Ti3VC2 in Imma, (110) surface, Ti-terminated, with TiVC beneath and, on the other side, C-terminated, with Ti beneath by r2SCAN -> surface energy averaged over both terminations 2.69 J/m², directionally averaged mean tensile surface stress f 0.7 N/m
Nb9Ni4Ge in I4/mcm, (100) surface, ending in half a plane of Ni over Nb by r2SCAN -> surface energy averaged over both terminations 2.73 J/m², directionally averaged mean tensile surface stress f 1.6 N/m
Ti5Al2C3 in R-3m, (10-11) surface, Al-terminated, with Ti and Al beneath and, on the other side, Ti-terminated, with Ti and C beneath by r2SCAN -> surface energy averaged over both terminations 2.88 J/m², directionally averaged mean tensile surface stress f 0.8 N/m
Ti8S3 in C2/m, (001) surface, ending in S over Ti and, on the other side, ending in S over Ti and Ti by r2SCAN -> surface energy averaged over both terminations 1.78 J/m², directionally averaged mean tensile surface stress f 1.0 N/m
In7Ga3 in P-1, (010) surface, Ga-terminated, with In beneath and, on the other side, In-terminated, with In and Ga beneath by r2SCAN -> surface energy averaged over both terminations 0.42 J/m², directionally averaged mean tensile surface stress f 1.2 N/m
delta-TaN, (331) surface, N-terminated, with Ta beneath and, on the other side, Ta-terminated, with N beneath by r2SCAN -> surface energy averaged over both terminations 1.79 J/m², directionally averaged mean tensile surface stress f 1.4 N/m
TmCoGa5 in P4/mmm, (001) surface, TmGa-terminated, with 2 Ga beneath and, on the other side, terminated by 2 Ga, with Co beneath by r2SCAN -> surface energy averaged over both terminations 1.21 J/m², directionally averaged mean tensile surface stress f 1.9 N/m
GdPdSb in P63mc, (10-12) surface, terminated by half a layer of Pd, with Sb beneath by r2SCAN -> surface energy averaged over both terminations 1.04 J/m², directionally averaged mean tensile surface stress f 0.8 N/m